Computed values

compound; symmetry; system; functional; remark; ⁷³Ge Fermi contact hyperfine interaction [MHz]; b(⁷³Ge) (hyperfine tensor with A∥ = a + 2b) [MHz]
α-aluminum(III) oxide; -; Zn-Ge pair (Zn_Al–Ge_Al), charge +1, spin 1/2, about C1 symmetry, nucleus: Ge with 6 O at 1.81 to 1.96 Å, part of the defect, 3.22 Å from the atom with the most spin; PBEsol on HSE06 geometries; the isotropic part lacks core polarization; 0.78; -0.03
C-type yttrium sesquioxide; -; Ge-Ge pair (Ge_Y–Ge_Y), charge -1, spin 1/2, on the Y site with 6 O at a mean 2.28 Å and the Y site with 6 O at a mean 2.28 Å, about C1 symmetry, nucleus: Ge with 3 O at 1.92 to 2.03 Å, part of the defect, 3.73 Å from the atom with the most spin; HSE06; "this charge is never the stable one; the isotropic part lacks core polarization"; -0.80; -0.10
diamond-cubic germanium; No. 227; In-vacancy complex (Vac_Ge–In_Ge), at the measured lattice, charge -2, spin 1/2, about C2h symmetry, nucleus: Ge with 4 Ge at 2.44 to 2.46 Å, 2.46 Å from the atom with the most spin, mean of 4 alike; r²SCAN on HSE06 geometries; "probably depends on the cell's size; sensitive to the k-mesh; rough, as it's sensitive to the k-mesh; the isotropic part lacks core polarization"; -2.66; -1.39
alpha-quartz germanium(IV) oxide; No. 152; Y-F pair (Y_Ge–F_O), charge +1, spin 1/2, about C1 symmetry, nucleus: Ge with 4 O at 1.73 to 1.74 Å, 3.6 Å from the atom with the most spin; r²SCAN on HSE06 geometries; the isotropic part lacks core polarization; 0.94; -0.06
monoclinic zirconium(IV) oxide; -; Mg-Ge pair (Mg_Zr–Ge_Zr), charge -1, spin 1/2, about C1 symmetry, nucleus: Ge with 6 O at 1.85 to 2.04 Å, part of the defect, 1.85 Å from the atom with the most spin; DD-PBE0 on HSE06 geometries; "this charge is never the stable one; the isotropic part lacks core polarization"; 8.35; 0.22
zinc-blende SiGe; No. 216; Au substituting for Si (Au_Si), an ordered alloy, charge +1, spin 1, about C1 symmetry, nucleus: Ge with 3 Si at 2.38 to 2.41 Å and 1 Au at 2.49 Å, 2.49 Å from the atom with the most spin; PBEsol on HSE06 geometries; "the ground state is unsure; the isotropic part lacks core polarization"; -10.9; -4.34